compound; case; functional; remark; energy change of reaction from isolated reactants to adsorbed products [eV]
clean Co(0001); "reaction [C4H10O3P]* + HfCl4 → Cl* + [C4H10O3P]HfCl3* at a full inhibitor layer of butylphosphonic acid (bound by BuPO3H2 → PC4H10O3* + ½ H2; 5.4 per nm²), less one molecule per cell,, cell footprint 1.47 nm²"; r2SCAN+rVV10; not checked against measurements; -1.33